First-principles data

crystal, space group, method, lowest direct band-to-band transition energy minus band gap in DD-r2SCANH [eV]
RbAuSe, Cmcm, DD-r2SCANH with spin-orbit coupling, 0.33